First-principles data

Compound & System & Method & Remark & Result \\
\hline
m-HfO$_2$ & yttrium-copper pair (Y$_{\mathrm{Hf}}$–Cu$_{\mathrm{i}}$), charge 0, atom: O with 1 Cu at 1.96 Å, 2 Hf at 2.11 to 2.12 Å and 1 Y at 2.32 Å, 2.0 Å from the defect & PBEsol ΔSCF on r²SCAN geometries & such values missed their lab check & O 1s core-level shift relative to the same site in the perfect crystal 0.16 eV; O 1s core-level shift with respect to the site-averaged pristine bulk value -0.08 eV \\
SiO2 on Si(001) (model 3) & O atom (bonded to 2 Si at 1.62 to 1.65 Å with an angle of 134°; 3.0 Å from the defect's centre; 1.3 Å into the amorphous SiO2 from the interface) at a Si dangling bond (backed by three Si, a centre of the Pb family) with B in place of the Si (charge 0; 1.2 Å into the Si from the interface) in a stack & r²SCAN ΔSCF on HSE06 geometries & atoms' shifts narrowly missed their lab check; one small model of the interface & O 1s XPS peak shift toward higher binding energy from the average position inside the amorphous SiO$_2$ before the defect is introduced -0.84 eV \\
SiO$_2$ layer on the 4H-SiC(1$\bar{1}$00) surface & O atom (bonded to 1 C at 1.44 Å and 1 Si at 1.62 Å with an angle of 122°; 2.6 Å from the defect's centre; 1.0 Å into the amorphous SiO2 from the interface) at a Si dangling bond (backed by three C) (charge 0; spin moment 1 μB; 0.4 Å into the 4H-SiC from the interface) in a stack & PBEsol ΔSCF on HSE06 geometries & atoms' shifts narrowly missed their lab check; one small model of the interface; the mean of any spin-split line & O 1s XPS peak shift toward higher binding energy from the average position inside the amorphous SiO$_2$ before the defect is introduced -0.60 eV \\
amorphous In-Zn oxide (In:Zn = 2:1) & O atom (neighbours Zn at 2.02 Å (which has 4 O), In at 2.17 Å (5 O), In at 2.20 Å (5 O), In at 2.43 Å (6 O)), defect-free, quenched sample 4 & r²SCAN ΔSCF & not checked against measurements; a learned potential made the glass & E$_B$(O 1s) − ⟨E$_B$(O 1s, defect-free film)⟩ -0.35 eV \\
amorphous In-Zn-O with In:Zn = 1:3 & O atom (of a hydroxyl; neighbours Zn at 2.04 Å (which has 5 O), Zn at 2.10 Å (4 O), Zn at 2.15 Å (4 O), In at 2.63 Å (4 O); H at 0.988 Å; 0.99 Å from the defect) at interstitial H (charge -1; as a hydroxyl; nearest metals Zn at 2.3 Å, Zn at 2.4 Å, Zn at 2.5 Å, Zn at 2.5 Å and Zn at 2.5 Å) & r²SCAN ΔSCF & a learned potential made the glass; it may ionize in a larger cell; metals trap two of the electrons, and in HSE06 such forms are almost never as stable as charge +1; without the cell's charged background, about 0.2 eV higher per unit of positive charge & E$_B$(O 1s) − ⟨E$_B$(O 1s, defect-free film)⟩ 1.41 eV \\
amorphous indium gallium zinc oxide with an atomic ratio of In:Ga:Zn = 2:1:2 & hydroxyl's O at interstitial H (charge -1; with two electrons trapped on metals) & r²SCAN ΔSCF & a learned potential made the glass; without the cell's charged background, about 0.2 eV higher per unit of positive charge; most sites may ionize in a larger cell; some sites aren't minima in HSE06; most sites include a lasting rearrangement of the glass; most sites are probably less stable than at charge +1 & site-averaged oxygen 1s core-electron binding energy shift (ΔCEBE) for the 6 sites bonded to 1 indium and 2 zinc atoms, relative to the oxygen mean in the defect-free film 1.01 eV \\
amorphous In2O3 & O atom (of a hydroxyl; neighbours In at 2.11 Å (which has 6 O), In at 2.20 Å (6 O), In at 2.33 Å (6 O); H at 0.974 Å; 0.97 Å from the defect) at interstitial H (charge +1; as a hydroxyl; nearest metals In at 2.5 Å, In at 2.6 Å, In at 2.6 Å, In at 3.0 Å and In at 3.4 Å) & r²SCAN ΔSCF & a learned potential made the glass; without the cell's charged background, about 0.2 eV higher per unit of positive charge & E$_B$(O 1s) − ⟨E$_B$(O 1s, defect-free film)⟩ 2.38 eV \\
Al$_2$O$_3$ on (001)-oriented Si & O atom (bonded to 3 Al at 1.79 to 1.93 Å; 2.5 Å from the defect's centre; 4.6 Å into the amorphous Al2O3 from the interface) at an O vacancy (charge 0; 4.3 Å into the amorphous Al2O3 from the interface) in a stack & PBEsol ΔSCF on HSE06 geometries & atoms' shifts narrowly missed their lab check; one small model of the interface & O 1s BE shift vs. the same atom without the defect 0.07 eV; initial-state component of the O 1s CLS vs. the same atom in the defect-free cell 0.30 eV; final-state (screening) contribution to the O 1s binding energy shift relative to the same atom in the defect-free structure -0.23 eV \\